Calculated properties

1. amorphous In-Ga-Zn-O (In:Ga:Zn = 1:3:2), O atom (bonded to 1 In and 2 Ga; 2.52 Å from the defect) at interstitial H (charge -1; as H on metal; nearest metals Zn at 1.8 Å, In at 2.0 Å, Zn at 2.6 Å, Ga at 2.8 Å and Ga at 2.9 Å): r2SCAN meta-GGA (remark: such values missed their lab check; a learned potential made the glass; usually not the lowest form at this charge) ¹⁷O quadrupole coupling constant (C_Q) 4.72 MHz, asymmetry ηQ of the quadrupole coupling tensor 0.12
2. bare NiSi(010), in the setting Pnma, whose b is the shortest axis, surface Ni atom (bonded to 6 Si, and to Ru of the adsorbate; 1.3 Å below the adsorbate-free surface's top heavy atom) beside intact adsorbed Ru(EtCp)2, coverage 0.44 per nm²: r²SCAN ΔSCF on r²SCAN+rVV10 geometries (remark: its lab check passed, but had no case like this; the thin slab distorts; the surface is metastable, as it has a lower form; partly dissociated, with a bond stretched by over 18%) EB(Ni 2p3/2) − EB(substrate Ni 2p3/2) -0.35 eV, Ni 2p3/2 BE shift from the substrate line (initial-state part only) -0.25 eV, relaxation contribution to the Ni 2p3/2 chemical shift with respect to the substrate peak -0.10 eV
3. reaction Cu(hfac)(cod)* → Cu(hfac)* + cod* on Al-terminated θ-CuAl2(001) precovered with 3.8 CH3 per nm², 1.83 nm² cell, cod: 1,5-cyclooctadiene, hfac: hexafluoroacetylacetonate: optB88-vdW//rev-vdW-DF2 (remark: the same calculation in rev-vdW-DF2 missed its lab check on clean surfaces' barriers; the saddle has no imaginary mode on a rigid slab; the surface itself rearranges; the search may have missed a lower arrangement of the layer; further bonds break past the saddle) saddle-point energy with respect to the gaseous reactant -2.93 eV
4. SiO2(101) surface (α-cristobalite) bearing 4.9 OH/nm² as single silanols, reaction O-V(NEtMe)3* + H2O → O-V(NEtMe)2(OH)* + HNEtMe (co-reactant's ligand exchange; following O-H* + V(NEtMe)4 → O-V(NEtMe)3* + HNEtMe; the grafted V is bonded to one O of the surface), 1.63 nm² cell: r²SCAN+rVV10 zero-point energy correction to the adsorption energy before reaction 0.13 eV, difference in zero-point energy between the separated products and the separated reactants (products minus reactants) 0.13 eV
5. a-InGaZnO4 cooled at a rate of 270 × 10¹² K/s, O atom (neighbours Ga at 1.87 Å (which has 4 O), Zn at 2.01 Å (4 O), Zn at 2.08 Å (4 O), In at 2.30 Å (6 O)), defect-free, quenched sample 5, 1 eV broadening, energy scale calibrated to ZnO's measured peak: r²SCAN with a full core hole (remark: such values missed their lab check; a learned potential made the glass) O K-edge absorption threshold (taken at a cross-section of 0.25 Mb) 532.53 eV, O K-edge XAS intensity-weighted average energy (IWAE, 528–548 eV) 538.27 eV, O K-edge absorption peak energy (single peak) 535.2 eV
6. Sn_1 on Cu(100): transition-state theory on RPBE with r²SCAN+rVV10's prefactor (remark: the same calculation in r2SCAN+rVV10 missed its lab check on barriers) single-path hopping rate in the most favorable direction at 25 °C 130000 s⁻¹, single-path hopping rate in the most favorable direction at 100 °C 3.8e+06 s⁻¹, single-path hopping rate in the most favorable direction at 250 °C 1.8e+08 s⁻¹, single-path hopping rate in the most favorable direction at 400 °C 1.5e+09 s⁻¹
7. transition state of the gas-phase silylation MoH2(EtCp)2 + SiH4 → MoH2(EtCp)(SiH3) + EtCpH, triplet path; EtCpH: 1-ethylcyclopentadiene: ωB97X-D3(BJ) breaking molybdenum–carbon bond distance 2.26 Å, MBO of the breaking Mo–C bond 1.15, breaking hydrogen–silicon bond distance 2.02 Å, MBO of the breaking H–Si bond 0.21, incipient Mo–Si bond distance 2.48 Å, Mayer bond order of the forming Mo-Si bond 0.80
8. zinc-blende GaAs, W_Ga defect, charge -1, atom: Ga with 4 As at 2.45 to 2.46 Å, 4.0 Å from the defect: HSE06 ΔSCF on r²SCAN geometries (remark: such values missed their lab check, which had only other elements; one k-point can split like atoms by about 0.3 eV) Ga 2p core-level shift (CLS) referenced to the ideal bulk crystal -0.43 eV
9. dissociation of adsorbed Al(CH3CH(CH2)CH3)Cl2 into adsorbed AlCl2 and adsorbed CH3CH(CH2)CH3 on Al-terminated D023-ZrAl3(110): rev-vdW-DF2 breaking Al-C bond distance at the TS 2.11 Å, transition-state imaginary-mode wavenumber with immobile slab atoms, sign dropped 19 cm^-1, q_Bader(ads) at the TS -1.19 e, ΔZPE‡ (forward) -0.03 eV
10. anosovite-type Ta3N5, Ir_Ta defect, on the 8f site with 6 N neighbours at a mean 2.09 Å: r2SCAN meta-GGA (remark: the spin is unsure) Ir local moment for q = +5 (PAW sphere) 0.45 μ_B, Ir local moment for q = +4 (PAW sphere) 0.90 μ_B, Ir local moment for q = +3 (PAW sphere) 0.50 μ_B, Ir local moment for q = -1 (PAW sphere) 0.57 μ_B
11. tellurium-doped Si3Ge (P-4m2) containing 3.8×10²⁰ cm⁻³ of substitutional Te_Ge (3.12% of that sublattice), ordered alloy, periodic array of neutral dopants, at the undoped r2SCAN lattice, no spin-orbit coupling: TASK on r²SCAN geometries (remark: the same calculation in HSE06 missed its lab check; the sampled k-points may miss some valleys) optical mass of the pristine host at the same free-electron density with compensating jellium 0.430 m0, unscreened plasma energy ħω_p of the undoped host at the same electron density in jellium 1.55 eV
12. gaseous Cu(NH3)⁻, singlet, in loosely held pieces, anion of: amminecopper: ωB97X-D3(BJ) vibrational zero-point energy 0.959 eV, smallest harmonic wavenumber 66 cm^-1, harmonic wavenumber of the highest-frequency mode 3588 cm^-1
13. isolated Pt adatom at the B-type step (triangular microfacet) on Os(0001): r²SCAN+rVV10 (remark: this method missed its lab check on metal adatoms) ΔE_ads at the bottom of the step, from the free atom (negative for exothermic adsorption) -6.498 eV
14. wurtzite AlN in No. 186, Zn_Al-Zn_Al, in its lowest form at each charge: DD-r²SCAN (remark: not checked against measurements) relaxation volume in charge state -1 with the Fermi level at the valence band maximum 7.7 Å³, Ω_rel for q = -1 with EF at the conduction-band minimum 0.7 Å³, ∂E^f/∂ε_biax, (001) plane, tensile ε > 0, q = -1, EF = VBM -298 meV/%, strain derivative of the defect formation energy for uniaxial stress along [100] (tensile strain positive), charge state -1, EF at the VBM, minimum over defect orientations -110 meV/%, formation energy change per unit tensile strain under [100] uniaxial stress, highest value over orientations, q = -1, EF at the valence band maximum -104 meV/%
15. clean Ta(110), O atom (bonded to C, and to 2 Ta of the surface) of intact adsorbed hexafluoroacetylacetone (enol), coverage 0.81 per nm²: PBEsol ΔSCF on r²SCAN+rVV10 geometries (remark: its lab check passed, but had no case like this) EB(O 1s) (EF = 0, calibrated to one experimental line) 532.07 eV
16. H-terminated Si(100)-(2×1) with one H per dimer atom, reaction Si-H* + AlCl3 → Si-Cl* + AlHCl2 (ligand's swap with surface hydrogen), 1.18 nm² cell: HSE06-D3(BJ)//r²SCAN+rVV10 with a CCSD(T) cluster correction (remark: not checked against measurements) adsorption energy prior to reaction (negative values indicate binding) -0.82 eV, E_rxn (non-interacting reactants to non-interacting products) 0.57 eV, energy of the adsorbed products relative to the separated reactants, prior to desorption -0.35 eV, ΔE_des (gaseous product) 0.92 eV
17. GaP (space group F-43m) doped with 7.7×10²⁰ cm⁻³ Cd occupying 3.12% of the Ga sublattice, periodic array of neutral dopants, at the undoped r2SCAN lattice: r2SCAN meta-GGA (remark: not checked against measurements) change in the Fermi level's distance below the VBM on including SOC (rigid bands of the undoped host holding as many holes) 0.026 eV
18. the reaction HCHO* → HCO* + H* on Mo(110) precovered with 8.9 Cl per nm², 1.12 nm² cell: r²SCAN+rVV10//rev-vdW-DF2 (remark: the same calculation in rev-vdW-DF2 missed its lab check on clean surfaces' barriers; the layer rearranges into a higher form than its reference, and a lower one may exist; any barrier to entering the layer is left out) saddle-point energy with respect to the gaseous reactant -0.35 eV
19. amorphous In-Ga-Zn oxide (In:Ga:Zn = 1:3:6), O atom (neighbours Ga at 1.82 Å (which has 4 O), Ga at 1.95 Å (5 O), In at 2.12 Å (6 O)), defect-free, quenched sample 6: r2SCAN meta-GGA (remark: not checked against measurements; a learned potential made the glass) ΔEB(O 1s, initial state) with respect to the pristine-film O average -0.34 eV
20. monoclinic ZrO2 in No. 14, Mn_Zr defect, charge 0, spin 3/2, about C1 symmetry, nucleus: O with 1 Mn at 1.93 Å and 2 Zr at 2.18 to 2.21 Å, 1.93 Å from the atom with the most spin: HSE06 hybrid DFT ¹⁷O A-tensor eigenvalue of smallest magnitude -1.78 MHz, principal component of A(¹⁷O) with the second-largest magnitude -4.36 MHz, ¹⁷O HFC principal value Aii (greatest in magnitude) 12.4 MHz, core-polarization contribution to the ¹⁷O isotropic hyperfine coupling constant -1.38 MHz
21. polar o-phase (Pca21) Hf0.5Zr0.5O2 (001) film with 6 layers of metal ions and vacuum on both sides, polar axis c, Hf and Zr in alternate planes, 1×2 cell, with 2 × (OH⁻ added on the positive face and H⁺ added on the negative face), doped with 2 Sm for Hf and 1 O vacancy per 53 Å² cell, dopants in the outermost cation layer at the polarization's positive face: r²SCAN on r²SCAN+rVV10 geometries (remark: not checked against measurements; includes a lasting rearrangement of the host; sensitive to the arrangement of H) change in the vacuum level difference across the slab relative to the undoped slab (positively polarised face minus negatively polarised face) -0.27 eV
22. Hf0.75Zr0.25O2:Si (Pca2₁, Si on 3.12% of cation sites), stress-free, one quasi-random Hf23Zr8SiO64 cell, uniform polarization reversal with the polar and spacer layers swapping roles: r²SCAN+rVV10 (remark: another path to the same state is lower) volume per cation site (TS) 35.09 Å³, computed band gap (at the transition state) 5.1 eV
23. hydroxylated wurtzite ZnO(10-10), with 3.0 terminal OH, 3.0 bridging OH and 3.0 H2O per nm², etch step *Zn + *OH + HF(g) + HF(g) → *Zn-F + HF(g) + H2O(g) (HF turning OH into H2O, with a second HF as the proton's relay), 1.34 nm² cell: r²SCAN+rVV10 (remark: the saddle covers only a later part of the step) Zn-F distance at the transition state (a bond that the reaction forms) 1.99 Å, F-H distance at the transition state (a bond that the reaction forms) 1.00 Å, O-H distance at the transition state (a bond that the reaction forms) 0.97 Å, F···H distance in the TS, shorter of the two bonds that break 1.36 Å, transition-state F-H bond length, longer of the two bonds broken 2.69 Å, scissile O–Zn bond length in the transition structure 2.54 Å
24. reaction Pt(MeCp)(CH3)3(g) + 13 O2(g) → Pt(s) + 9 CO2(g) + 8 H2O(g): r²SCAN+rVV10//rev-vdW-DF2 (remark: this method missed its lab check, putting depositions too far uphill) electronic contribution to the reaction energy -54.46 eV, Gibbs free energy of reaction at 200 °C and 1 bar partial pressure of each gas -55.62 eV, Gibbs free energy of reaction at 300 °C and 1 bar partial pressure of each gas -55.94 eV, Gibbs free energy of reaction at 400 °C and 1 bar partial pressure of each gas -56.26 eV